Computed values

compound; symmetry; theory; result
C13H15BrO3; P21; r²SCAN+rVV10; electron band mass 4.40 m_e
AuGeAs; C2; DFT (r2SCAN); theoretical minimum vertical band gap in the presence of SOC 0.54 eV